Calculated properties

triclinic C$_{11}$H$_{7}$ClFN$_{3}$O in P$\bar{1}$, triclinic
functional: r²SCAN+rVV10
mean Bader charge (C): 0.33 e
mean Bader charge (H): 0.17 e
mean Bader charge (O): -1.22 e
mean Bader charge (N): -0.88 e
mean Bader charge (Cl): -0.23 e
mean Bader charge (F): -0.69 e

Sc3Hf3TaN8 in R-3m
functional: DFT-r2SCAN
mean Bader charge (Sc): 1.83 e
mean Bader charge (Hf): 2.26 e
mean Bader charge (Ta): 2.50 e
mean Bader charge (N): -1.85 e